{"compound": "OH-terminated α-cristobalite SiO₂(101) with 4.9 OH nm⁻² as single silanols", "system": "reaction Ta-O-H* + SiH3(NiPr2) → Ta-O-SiH3* + HNiPr2 (next cycle's ligand exchange; following O-H* + TaCl5 → O-TaCl4* + HCl and then O-TaCl4* + H2O → O-TaCl3(OH)* + HCl and then O-TaCl3(OH)* + H2O → O-TaCl2(OH)2* + HCl and then O-TaCl2(OH)2* + H2O → O-TaCl(OH)3* + HCl and then O-TaCl(OH)3* + H2O → O-Ta(OH)4* + HCl; the grafted Ta is bonded to one O and one OH of the surface), simulation cell of area 1.63 nm²", "method": "rev-vdW-DF2//r2SCAN+rVV10", "remark": "r2SCAN+rVV10 missed its lab check on barriers; a barrierless path may exist; a higher saddle may lie on the way; the saddle covers only a later part of the step", "forward barrier relative to the initial state of the path [eV]": 0.06, "ΔE_TS (vs. separated reactants) [eV]": -0.98, "effective barrier with desorption included (largest climb from any state to a later one along the reaction path) [eV]": 0.49}
{"compound": "β-Si3N4(0001) with 6.0 NH2 and 6.0 NH per nm²", "system": "reaction N-H* + SiH3Cl → N-SiH3* + HCl (first ligand exchange), 1.50 nm² cell", "method": "HSE06-D3(BJ)//r2SCAN+rVV10 with a ωB97M-V cluster correction", "remark": "r2SCAN+rVV10 missed its lab check on barriers", "activation barrier, largest rise from a minimum to a saddle [eV]": 0.64, "ΔE_TS (vs. separated reactants) [eV]": 0.09, "E_a,rev from an intermediate [eV]": 0.41, "effective barrier with desorption included (largest climb from any state to a later one along the reaction path) [eV]": 0.66}